DFT results

HfSnO4 (space group No. 31), lead-on-tin substitution, site fraction 1/4 by PBE → lattice parameter along the a axis 3.251 Å, b lattice parameter 9.769 Å, c lattice constant 4.876 Å, mean distance between the dopant and its 6 nearest neighbours 2.183 Å, relative variation of the volume per atom 1.908 %